Simulation summary

Within r2SCAN meta-GGA, the (011) surface of CdAsP (space group I212121) is found to have a surface energy of 0.70 J/m².
Within r2SCAN+U, O25 Ti1 V9 (space group P1̄, triclinic) (remark: the magnetic order is undecided) is found to have a largest atomic moment of 0.73 μB, a magnetisation of 0.03 T and a lead of parallel spins over the best other order of 0.0 meV per magnetic atom.
Within r2SCAN meta-GGA, Cu1 K2 O32 Sc5 Ta2 W6 (space group P2, monoclinic) is found to have a formation energy of -2.81 eV per atom.
Al2 Hg1 Li2 S5 (space group C2, monoclinic) was studied in r2SCAN meta-GGA, where its shear modulus equals 22 GPa and its Young's modulus equals 58 GPa.
Within r2SCAN meta-GGA, the ordered Ta₁.₅Nb₀.₅Ni(111) surface (space group Fmm2, orthorhombic) (no spin) is found to have a surface energy of 2.89 J/m².
O2 Rb1 Y1 (space group P6₃/mmc, hexagonal) was studied in G0W0@r2SCAN, where its calculated band gap by G0W0 equals 6.27 eV.
B2 Ba3 O6 (space group R3̄c, rhombohedral) was studied in HSE06 hybrid DFT, where its calculated least direct gap equals 6.07 eV and its calculated band gap with spin-orbit coupling equals 6.02 eV.
Within r2SCAN+rVV10, AgHgCdTe3 (space group P-1) is found to have a formation energy of -0.20 eV per atom.
AgZn2GaSe4 (space group I-42m) was studied in r2SCAN+rVV10, where its formation energy equals -0.66 eV per atom.
Within r2SCAN meta-GGA, Ni2ZnGe (space group Fm-3m) is found to have a bulk modulus of 177 GPa.
Within r2SCAN meta-GGA, Cd1 Li2 O4 Ti1 (space group I4̄2m, tetragonal) (face: (0 0 1)) is found to have a mean surface energy of the equilibrium shape of 1.04 J/m², a share of the equilibrium shape on its main form of face of 46 %, a flatness of the equilibrium shape of 1.26, an elongation of the equilibrium shape of 1, a sphericity of the equilibrium shape of 0.93 and a formation energy of a 5 nm particle of -2.320 eV per atom.
Within r2SCAN+rVV10, Cu1 Nb1 Rb2 Te4 (space group Fddd, orthorhombic) is found to have a mean surface energy of the equilibrium shape of 0.24 J/m², a share of the equilibrium shape on its main form of face of 42 %, a flatness of the equilibrium shape of 1.27, an elongation of the equilibrium shape of 2.03, a sphericity of the equilibrium shape of 0.82 and a formation energy of a 5 nm particle of -0.694 eV per atom.